Simulation summary

rhodium aluminide (RhAl) (Pm-3m, No. 221), shear plane (110), shear direction [1-11], remaining stresses zero by r2SCAN → d_min(Rh–Rh) at peak stress (neighbor pairs of the unstrained lattice) 2.77 Å, longest Rh–Rh bond length at peak stress (bonds as defined in the unstrained crystal) 3.48 Å, d_min(Al–Al) at peak stress (neighbor pairs of the unstrained lattice) 2.77 Å, longest Al–Al bond length at peak stress (bonds as defined in the unstrained crystal) 3.48 Å, d_min(Rh–Al) at peak stress (neighbor pairs of the unstrained lattice) 2.54 Å, largest separation of initially neighbouring rhodium and aluminum atoms at the highest stress reached 2.84 Å